First-principles data

According to a fit to the RPA's screening (on r2SCAN's bands), β-GaS in P63/mmc has an inverse range of the screening of 1.25 Å⁻¹.

At the a fit to the RPA's screening (on r2SCAN's bands) level, CsSc$_2$SbO$_6$ in R$\bar{3}$ shows an inverse range of the screening of 1.29 Å⁻¹.

At the a fit to the RPA's screening (on r2SCAN's bands) level, Cs4Te2Se3S in Pm shows an inverse range of the screening of 1.14 Å⁻¹.

At the a fit to the RPA's screening (on r2SCAN's bands) level, CaAs$_2$O$_6$ in P$\bar{3}$1m shows an inverse range of the screening of 1.46 Å⁻¹.

At the a fit to the RPA's screening (on r2SCAN's bands) level, HgBe5I12 in P1 shows an inverse range of the screening of 1.10 Å⁻¹.

At the a fit to the RPA's screening (on r2SCAN's bands) level, CsNaCaI3Br in Cmc21 shows an inverse range of the screening of 1.14 Å⁻¹.

According to a fit to the RPA's screening (on r2SCAN's bands), AgCuAl$_2$Te$_4$ in I$\bar{4}$ has an inverse range of the screening of 1.17 Å⁻¹.

At the a fit to the RPA's screening (on r2SCAN's bands) level, KVCl$_6$ in I$\bar{4}$ shows an inverse range of the screening of 1.19 Å⁻¹.

At the a fit to the RPA's screening (on r2SCAN's bands) level, ZnBe$_3$Se$_4$ in I$\bar{4}$2m shows an inverse range of the screening of 1.27 Å⁻¹.

At the a fit to the RPA's screening (on r2SCAN's bands) level, BiAsO$_3$ in Pnn2 shows an inverse range of the screening of 1.31 Å⁻¹.

According to a fit to the RPA's screening (on r2SCAN's bands), InGeSiP in Pmn21 has an inverse range of the screening of 1.21 Å⁻¹.

According to a fit to the RPA's screening (on r2SCAN's bands), Zn$_4$Sn$_3$O$_{10}$ in C2/m has an inverse range of the screening of 1.39 Å⁻¹.

At the a fit to the RPA's screening (on r2SCAN's bands) level, ordered Ga$_{0.5}$Al$_{0.5}$S in R3m shows an inverse range of the screening of 1.23 Å⁻¹.

According to a fit to the RPA's screening (on r2SCAN's bands), Li$_2$SrPbV$_2$O$_8$ in Pc has an inverse range of the screening of 1.31 Å⁻¹.

At the a fit to the RPA's screening (on r2SCAN's bands) level, LiNb$_{13}$O$_{33}$ in C2/m shows an inverse range of the screening of 1.28 Å⁻¹.

According to a fit to the RPA's screening (on r2SCAN's bands), 2H-MoTe2 in P63/mmc has an inverse range of the screening of 1.30 Å⁻¹.

At the a fit to the RPA's screening (on r2SCAN's bands) level, orthorhombic perovskite NaMgH$_3$ shows an inverse range of the screening of 1.15 Å⁻¹.

According to a fit to the RPA's screening (on r2SCAN's bands), Ga$_3$GeSbAs$_2$ in Imm2 has an inverse range of the screening of 1.18 Å⁻¹.

According to a fit to the RPA's screening (on r2SCAN's bands), Cu$_3$AlGeS$_5$ in P1 has an inverse range of the screening of 1.27 Å⁻¹.

According to a fit to the RPA's screening (on r2SCAN's bands), AlRhO$_3$ in C2/m has an inverse range of the screening of 1.44 Å⁻¹.

At the a fit to the RPA's screening (on r2SCAN's bands) level, RbAlTe$_2$ in I4/mcm shows an inverse range of the screening of 1.15 Å⁻¹.

At the a fit to the RPA's screening (on r2SCAN's bands) level, LaMg$_2$NbN$_4$ in Pnma shows an inverse range of the screening of 1.33 Å⁻¹.

At the a fit to the RPA's screening (on r2SCAN's bands) level, MgAlPS in R3m shows an inverse range of the screening of 1.19 Å⁻¹.

According to a fit to the RPA's screening (on r2SCAN's bands), brannerite-type MgV2O6 in C2/m has an inverse range of the screening of 1.39 Å⁻¹.